Crystal, Space group, Theory, Result
orthorhombic Yb2Pd3Ge5, Ibam, r2SCAN, elastic stiffness C11 153 GPa; elastic stiffness C12 89.8 GPa; elastic stiffness C13 73.7 GPa; elastic stiffness C22 147 GPa; elastic stiffness C23 85.7 GPa; elastic stiffness C33 133 GPa
TaIrSe4, Pmn21, r2SCAN+rVV10, elastic stiffness C44 4.1 GPa; elastic stiffness C55 18.2 GPa; elastic stiffness C66 47.1 GPa
triclinic Hf7SiO16, P1, r2SCAN, elastic stiffness C44 66.1 GPa; elastic stiffness C55 79.2 GPa; elastic stiffness C66 89.9 GPa; elastic stiffness C14 -7.2 GPa; elastic stiffness C15 -12.2 GPa; elastic stiffness C16 -0.4 GPa
tetragonal Hf5VSi4, P4/m, r2SCAN, elastic stiffness C16 0.8 GPa